## AuSbTe2 (P3m1)
DFT-PBEsol results
enthalpy of formation: 0.15 eV atom⁻¹

## monoclinic PbSn<sub>6</sub>Si<sub>3</sub> (#8)
LAK results
remark: doubtful: it includes the strain energy of another functional's geometry
enthalpy of formation: 0.19 eV atom⁻¹